- amorphous oxide with a metal composition of In:Ga:Zn = 4:2:3, O atom (bonded to 2 In, 2 Ga and 1 Zn at 1.83 to 2.57 Å), defect-free, quenched sample 5: HSE06 on r2SCAN geometries (remark: such values missed their lab check; a learned potential made the glass) ¹⁷O quadrupole coupling C_Q (eQV_zz/h) -2.58 MHz
- amorphous InGaZnO4 of low density (4.75 g/cm³), O atom (bonded to 2 In and 1 Ga at 1.80 to 2.13 Å), defect-free, quenched sample 1: HSE06 on r2SCAN geometries (remark: such values missed their lab check; a learned potential made the glass) ¹⁷O quadrupole coupling C_Q (eQV_zz/h) 4.35 MHz
- amorphous indium gallium oxide with an atomic In:Ga ratio of 1:1, O atom (bonded to 1 In and 2 Ga at 1.87 to 2.24 Å), defect-free, quenched sample 3: LAK on r2SCAN geometries (remark: such values missed their lab check; a learned potential made the glass) ¹⁷O quadrupole coupling C_Q (eQV_zz/h) 5.16 MHz
- amorphous oxide with a metal composition of In:Ga:Zn = 1:3:2, O atom (bonded to 1 In and 2 Ga; 2.14 Å from the defect) at an O vacancy holding two H (charge +2; as one H on metal and a hydroxyl; the missing O was bonded to 2 Ga and 1 Zn; nearest metals Ga at 1.9 Å, Ga at 2.0 Å, Zn at 2.9 Å, Ga at 3.3 Å and Ga at 3.3 Å): LAK on r2SCAN geometries (remark: such values missed their lab check; a learned potential made the glass) ¹⁷O quadrupole coupling C_Q (eQV_zz/h) 4.44 MHz